Computed values

SiC in P6$_3$mc, #186, O substituting for C at the 90° C-core basal Shockley partial, 4H polytype, Burgers vector 1/3⟨1-100⟩, line along ⟨11-20⟩, glide plane (0001), core structure: glide set, with the double-period reconstruction, one defect per 12.3 Å of line / DFT-r2SCAN / nearest-neighbor distance of O in bulk, q = +2: 2 Å / q_Löwdin(O), bulk, defect charge +2: -0.68 e
GaN in P6$_3$mc, #186, substitutional O on the N site at a pure-screw threading dislocation (b = c), pure screw, b = [0001] along its own line, minimum-energy core found, single defect in a cell 10.4 Å long along the line / DFT-r2SCAN / nearest-neighbor distance of O in bulk, q = +1: 2.03 Å / q_Löwdin(O), bulk, defect charge +1: -0.66 e
W in Im-3m, #229, mixed 1/2⟨111⟩ dislocation (character angle 71°) with an O interstitial, b = 1/2⟨111⟩, line direction ⟨111⟩, slip plane (110), defect spacing of 8.2 Å along the line / DFT-PBEsol / d$_{NN}$(O) in the bulk: 1.94 Å / Löwdin atomic charge on O (bulk): -0.46 e
GaP in F-43m, #216, O_i at the P core of the Lomer edge dislocation, Burgers vector 1/2⟨110⟩, line along ⟨110⟩, glide plane (001), core structure: 5/7 ring, one defect per 15.4 Å of line / DFT-r2SCAN (remark: the crystal between the cell's cores is strongly sheared) / nearest-neighbor distance of O in bulk, q = 0: 1.57 Å / q_Löwdin(O), bulk, defect charge 0: -0.74 e / relaxation volume Ω$_{rel}$ in the bulk for charge state 0: 12.5 Å^3
Rh in Fm-3m, #225, O_i at the 1/2⟨110⟩ 60° dislocation, b = 1/2⟨110⟩, line direction ⟨110⟩, slip plane (111), defect spacing of 8.0 Å along the line / DFT-PBEsol / d$_{NN}$(O) at the dislocation core: 1.94 Å / Löwdin atomic charge of O at the dislocation core: -0.56 e / distance from the dislocation core center to the most stable site: 4.1 Å / percentage excess in Voronoi volume at its preferred site in the pristine core: 5.1 %
Mo in Im-3m, interstitial O at the 1/2⟨111⟩ 71° mixed dislocation, Burgers vector 1/2⟨111⟩, line along ⟨111⟩, glide plane (110), one defect per 8.1 Å of line / DFT-PBEsol / d$_{NN}$(O) in the bulk: 1.93 Å / Löwdin atomic charge on O (bulk): -0.56 e
Ge in Fd-3m, #227, O_i at the 90° Shockley partial, Burgers vector 1/6⟨112⟩, line along ⟨110⟩, glide plane (111), core structure: glide set, with the double-period reconstruction, one defect per 16.1 Å of line / DFT-r2SCAN / nearest-neighbor distance of O in bulk, q = 0: 1.77 Å / q_Löwdin(O), bulk, defect charge 0: -0.75 e / relaxation volume Ω$_{rel}$ in the bulk for charge state 0: 13.6 Å^3
Ir in Fm-3m, #225, O_i at the 1/2⟨110⟩ 60° dislocation, b = 1/2⟨110⟩, line direction ⟨110⟩, slip plane (111), defect spacing of 8.1 Å along the line / DFT-PBEsol / d$_{NN}$(O) in the bulk: 1.93 Å / Löwdin atomic charge on O (bulk): -0.57 e
GaAs in F-43m, #216, O_As substitutional defect at a 90° Shockley partial with Ga core, Burgers vector 1/6⟨112⟩, line along ⟨110⟩, glide plane (111), core structure: glide set, with the double-period reconstruction, one defect per 16.0 Å of line / DFT-r2SCAN / O nearest-neighbour distance at the dislocation core (q = +1): 1.95 Å / Löwdin charge on O at the dislocation core in charge state +1: -0.68 e / distance from the dislocation core center to the most stable site, q = +1: 1.0 Å / ΔV/V (Voronoi) of its most favorable site in the clean core (q = +1): 2.0 %